Calculated properties

RhAl (space group Pm-3m), Au migration by the vacancy mechanism, on Al's site, paired with a vacancy of Al
functional: DFT (r2SCAN)
Q_B(Au, TS) from Bader charge analysis: -0.27 e
Au magnetic moment at the saddle point: 0 μ_B
relaxation volume at the saddle point: 8.0 Å^3
minimum Au-Rh distance at the transition state: 2.46 Å

Ta5N6 (space group P63/mcm), Au migration by the interstitial mechanism
functional: DFT (r2SCAN)
net atomic charge of Au from Bader analysis, lowest-energy state: 0.27 e
magnetic moment of Au in the lowest-energy state: 0 μ_B
relaxation volume in the lowest-energy state: 17.8 Å^3
minimum Au-N distance in the ground state: 1.93 Å

Si₂Ti (space group Cmcm), Au replacing Ti (Au_Ti)
functional: DFT (r2SCAN)
partial charge on gold from Bader analysis: -1.12 e
local magnetic moment on Au: 0 μ_B
trace of the relaxation volume tensor: 12.0 Å^3
shortest gold-silicon distance: 2.34 Å
shortest gold-titanium distance: 2.95 Å

Si₂Zr (space group Cmcm), vacancy-assisted Au migration, on Zr's site, paired with a vacancy of Zr, axes c < a < b
functional: DFT (r2SCAN)
net atomic charge of Au from Bader analysis, lowest-energy state: -0.96 e
magnetic moment of Au in the lowest-energy state: 0 μ_B
relaxation volume in the lowest-energy state: -4.0 Å^3
minimum Au-Si distance in the ground state: 2.41 Å

AlIr (space group Pm3̄m), Au replacing Al (Au_Al)
functional: DFT (r2SCAN)
partial charge on gold from Bader analysis: -0.37 e
local magnetic moment on Au: 0 μ_B
trace of the relaxation volume tensor: 6.1 Å^3
shortest gold-iridium distance: 2.70 Å
shortest gold-aluminum distance: 2.96 Å

substitutional Au on the Hf site in amorphous Hf₄₁Si₁₁N₄₈, mean over sites
functional: DFT (r2SCAN)
remark: a learned potential made the glass
Bader partial charge of gold: -0.39 e
volume enclosed by the zero-flux surfaces around Au: 22.9 Å^3
magnetic moment of Au: 0 μ_B
shortest Au–X distance (X = any atom): 2.23 Å

extra gold atom in CH₂-bridged organosilicate glass (SiCOH) with a CH₂ bridge fraction of 0.25, charge 0, mean over cells
functional: DFT (r2SCAN)
remark: the glass is a bond-switching model
QTAIM charge of Au at the transition state of migration: -0.11 e
total magnetic moment at the transition state of migration: 1 μ_B
d_NN(Au) at the migration transition state: 2.29 Å
strain energy of the glass at the transition state of migration: 0.62 eV